First-principles data

With r²SCAN on r²SCAN+rVV10 geometries, we obtain for reacted Mo(NtBu)2(NMe2)2 (turned into C12H31MoN4 (with H from the slab, on O)) on amorphous SiO2 with a surface OH density of 4.1 nm⁻² (θ = 0.34 nm⁻²) (remark: one small patch, and a learned potential made the glass; the surface is metastable, as it has a lower form; other products may be lower) an adsorbate-induced vacuum level shift relative to the adsorbate-free surface of -0.35 eV.